Computed values

Q: What does rev-vdW-DF2 give for WSSe bilayer, AbA AbA stacked, layers Se-W-S (lower) and S-W-Se (upper) counted from the bottom (under a vertical pressure of 4 GPa, sites lettered from the bottom, anions in capitals) (remark: not checked against measurements; sensitive to the choice of valence shells)?
A: The stacking energy (enthalpy) relative to AbA BcB is 208.86 meV per unit cell and the spacing of the atomic planes bounding the van der Waals gap is 3.271 Å.